Calculated properties

Formula, Space group, Case, Method, Elastic constant C33 [GPa], Elastic constant C44 [GPa], Poisson's ratio (Hill average), Longitudinal speed of sound in a polycrystal [km/s], Transverse speed of sound in a polycrystal [km/s], Elastic Debye temperature [K]
GaBP2, R3m, on the lattice of GaBAs2, DFT (r2SCAN), 183.5, 64.57, 0.101, 6.706, 4.467, 553.6
LaSc2ZnN, P4/mmm, -, DFT-PBEsol, 193.8, 43.16, 0.260, 5.499, 3.132, 385.3
HgTa2O6, P42/mnm, -, DFT (r2SCAN), 327.4, 46.76, 0.352, 5.506, 2.634, 376.8
Ta3V3In2, I4mm, -, DFT (r2SCAN), 222.4, 92.31, 0.280, 4.826, 2.667, 343.4